Calculations on WTiZrSnS8 (P-1) with PBEsol yield an electronic DOS in a window of about ±0.4 eV centered on the Fermi energy of 0.355 states/eV per atom, a modulus of rigidity (Hill average) of 25.90 GPa, a Young's modulus (Voigt–Reuss–Hill average) of 62.75 GPa, a frequency of the highest optical mode at Γ in the computed cell of 356.6 cm^-1, a Poisson's ratio (Hill) of 0.211 and a longitudinal sound velocity v$_{l}$ (polycrystalline) of 3.941 km/s.